| crystal | case | functional | remark | result |
|---|---|---|---|---|
| hydroxylated rutile SnO2(110), with 4.7 terminal OH and 4.7 bridging OH per nm² | reaction O-H* + Ru(tmm)(CO)3 → O-Ru(CO)3(tmm·H)* (Ru(tmm)(CO)3 = tricarbonyl(trimethylenemethane)ruthenium), 1.29 nm² cell | r2SCAN+rVV10 | other bonds change too; sensitive to the slab's thickness | H–C separation at the saddle point for the bond that forms 1.27 angstrom; Ru–O separation at the saddle point for the bond that forms 3.24 angstrom; O–H separation at the saddle point for the bond that breaks 1.57 angstrom; lower limit of the transition-state imaginary frequency 342 cm⁻¹ |
| NH₂/OH/NH-terminated amorphous Si₂N₂O (1.7, 3.4 and 3.4 groups/nm², respectively) | reaction O-H* + Ru(PhEt)(Et-chd) → O-Ru(PhEt)(Et-chd·H)* (Ru(PhEt)(Et-chd) = (1-ethyl-1,4-cyclohexadiene)(ethylbenzene)ruthenium), A = 1.18 nm² per cell | r2SCAN+rVV10 | one patch of a glass that a learned potential made; the slab has a lower form | H–C separation at the saddle point for the bond that forms 1.17 angstrom; Ru–O separation at the saddle point for the bond that forms 2.79 angstrom; O–H separation at the saddle point for the bond that breaks 1.66 angstrom; lower limit of the transition-state imaginary frequency 181 cm⁻¹; zero-point energy correction to the transition-state energy relative to the separated reactants 0.01 eV |
| (NH₂ + H)/Si(100)-(2×1) (1 NH₂ and 1 H per dimer, all NH₂ on the same side of the row) | reaction N-H* + RuCp2 → N-Ru(C5H5)* + CpH (RuCp2 = bis(cyclopentadienyl)ruthenium), A = 1.18 nm² per cell | r2SCAN+rVV10 | - | H–C separation at the saddle point for the bond that forms 1.29 angstrom; Ru–N separation at the saddle point for the bond that forms 2.13 angstrom; N–H separation at the saddle point for the bond that breaks 1.42 angstrom; Ru-C interatomic distance at the TS geometry (min. of 5 bonds broken in the reaction) 2.14 angstrom; longest ruthenium–carbon distance in the transition state among the 5 such bonds broken in the reaction 2.99 angstrom; lower limit of the transition-state imaginary frequency 1017 cm⁻¹ |
| methylated amorphous SiO2 (a model of SiOCH), with 2.8 Si-CH3 and 1.4 OH per nm², carrying the product of O-H* + Ru(dmpd)2 → O-Ru(dmpd)* + Hdmpd | reaction Ru(dmpd)* + H2 → RuH* + Hdmpd, A = 1.45 nm² per cell | r2SCAN+rVV10 | one patch of a glass that a learned potential made; the precursor's own reaction is doubtful; the slab may have a lower form | H–C separation at the saddle point for the bond that forms 1.72 angstrom; Ru–H separation at the saddle point for the bond that forms 1.61 angstrom; H-H distance at the transition state, for a bond that the reaction breaks 1.56 angstrom; Ru-C interatomic distance at the TS geometry (min. of 5 bonds broken in the reaction) 2.05 angstrom; longest ruthenium–carbon distance in the transition state among the 5 such bonds broken in the reaction 2.28 angstrom; lower limit of the transition-state imaginary frequency 514 cm⁻¹ |
| amorphous HfO2 with 6.7 OH per nm² | reaction O-H* + ZnEt2 → O-ZnEt* + C2H6 (ZnEt2 = diethylzinc), 1.19 nm² cell | r2SCAN+rVV10 | one patch of a glass that a learned potential made | H–C separation at the saddle point for the bond that forms 1.45 angstrom; Zn–O separation at the saddle point for the bond that forms 2.64 angstrom; O–H separation at the saddle point for the bond that breaks 1.21 angstrom; Zn–C separation at the saddle point for the bond that breaks 2.11 angstrom; lower limit of the transition-state imaginary frequency 1017 cm⁻¹; zero-point energy correction to the transition-state energy relative to the separated reactants -0.06 eV |
| O-Ru(C₅H₅)(CO)₂*-bearing amorphous TiO₂ (4.1 OH per nm²) from O-H* + Ru(C5H5)(C2H5)(CO)2 → O-Ru(C₅H₅)(CO)₂* + C₂H₆ | reaction Ru(C5H5)(CO)2* + H2 → RuH(CO)2* + CpH, A = 1.46 nm² per cell | r2SCAN+rVV10 | one patch of a glass that a learned potential made | H–C separation at the saddle point for the bond that forms 1.36 angstrom; Ru–H separation at the saddle point for the bond that forms 1.75 angstrom; H-H distance at the transition state, for a bond that the reaction breaks 1.08 angstrom; lower limit of the transition-state imaginary frequency 1151 cm⁻¹ |
| a-Al₂O₃ with an OH site density of 7.2 sites/nm² | reaction C8H11O2Si* + H* → C6H6 + C2H6O2Si* at a full inhibitor layer of trimethoxy(phenyl)silane (bound by SiPh(OMe)3 + H* → SiC8H11O2* + CH4O; 1.8 per nm²), A = 1.11 nm² per cell | r2SCAN+rVV10 | one patch of a glass that a learned potential made; the slab has a lower form | H–C separation at the saddle point for the bond that forms 1.09 angstrom; Si–C separation at the saddle point for the bond that breaks 2.45 angstrom; O–H separation at the saddle point for the bond that breaks 2.12 angstrom; lower limit of the transition-state imaginary frequency 100 cm⁻¹ |
| Si₀.₅Ge₀.₅(100):OH,H with OH on Si and H on Ge in each dimer, alternating sides along the row | reaction O-H* + Ru(EtCp)2 → O-Ru(EtCp)* + EtCpH (Ru(EtCp)2 = bis(ethylcyclopentadienyl)ruthenium), A = 1.22 nm² per cell | r2SCAN+rVV10 | one random arrangement of the alloy | H–C separation at the saddle point for the bond that forms 1.14 angstrom; Ru–O separation at the saddle point for the bond that forms 2.85 angstrom; O–H separation at the saddle point for the bond that breaks 1.75 angstrom; Ru-C interatomic distance at the TS geometry (min. of 5 bonds broken in the reaction) 2.19 angstrom; longest ruthenium–carbon distance in the transition state among the 5 such bonds broken in the reaction 2.42 angstrom; lower limit of the transition-state imaginary frequency 266 cm⁻¹ |
| pristine W(110) | reaction C4H7O* + H2O → C4H8O + OH* at a full inhibitor layer of butanoic acid (bound by nPrCOOH → C4H7O* + O* + ½ H2; 4.0 per nm²), A = 1.48 nm² per cell | r2SCAN+rVV10 | - | H–C separation at the saddle point for the bond that forms 1.60 angstrom; O–H separation at the saddle point for the bond that breaks 1.13 angstrom; C-W interatomic distance at the TS geometry (min. of 3 bonds broken in the reaction) 2.19 angstrom; longest carbon–tungsten distance in the transition state among the 3 such bonds broken in the reaction 2.78 angstrom; O-W interatomic distance at the TS geometry (min. of 3 bonds broken in the reaction) 2.14 angstrom; longest oxygen–tungsten distance in the transition state among the 3 such bonds broken in the reaction 2.40 angstrom |
| amorphous Si3N4 with 4.3 NH2 and 4.3 NH per nm², carrying the product of CoCp(CO)2 → Co(C5H5)(CO)* + CO | reaction Co(C5H5)(CO)* + H2 → CoH(CO)* + CpH, 1.16 nm² cell | r2SCAN+rVV10 | one patch of a glass that a learned potential made; the precursor's own reaction is doubtful; the reference surface relaxed to a lower form; the slab has a lower form | H–C separation at the saddle point for the bond that forms 1.40 angstrom; Co–H separation at the saddle point for the bond that forms 1.60 angstrom; H-H distance at the transition state, for a bond that the reaction breaks 1.25 angstrom; lower limit of the transition-state imaginary frequency 991 cm⁻¹ |
| pristine Pt(111) | reaction C5H7O2* + H2O → Hacac + OH* at a full inhibitor layer of acetylacetone (enol) (bound by Hacac → C5H7O2* + ½ H2; 2.4 per nm²), A = 1.67 nm² per cell | r2SCAN+rVV10 | - | H–C separation at the saddle point for the bond that forms 1.32 angstrom; O–H separation at the saddle point for the bond that breaks 1.30 angstrom; C-Pt interatomic distance at the TS geometry (shorter of two bonds broken in the reaction) 2.16 angstrom; longer of the two scissile C–Pt bond lengths in the TS geometry 3.38 angstrom; lower limit of the transition-state imaginary frequency 1188 cm⁻¹; zero-point energy correction to the transition-state energy relative to the separated reactants -0.04 eV |